First-principles data

At the r²SCAN+D3(BJ) level, TaW3S5Te3 (space group P3m1) (-2.25% biaxial strain in the (0001) plane, other dimensions held) shows a computed VBM–CBM gap of 0.00 eV.

At the PET-OMat-S (machine-learned potential) level, MoCr2InB4 (space group Pmmm) shows an average volume per atom of 10.2 A^3/atom.

According to GGA-PBEsol, Ge2Si (space group P63/mmc) has an average volume per atom of 17.1 A^3/atom.

At the GGA-PBEsol level, SrPdSb (space group P63/mmc) shows a ΔH_f of -0.89 eV per atom.

At the r²SCAN level, SrCaIr2Al6 (space group Amm2) shows a density of electronic states g(E) within roughly 0.2 eV on either side of the Fermi level of 0.493 states/eV per atom.

According to r²SCAN+SOC, CdScAu (space group P-62m) has an average volume per atom of 19.9 A^3/atom.

At the r²SCAN level, Zr2TiCo2Si3 (space group Cmc21) (+1% biaxial strain in the (001) plane) shows a first-shell Si bond distance (max.) of 2.997 Å and a (001) out-of-plane strain of -0.568 %.

According to r²SCAN, CoFe6 (space group R-3m) (on the lattice of CoCu6) has a net magnetic moment μ of 2.58 μ_B/atom.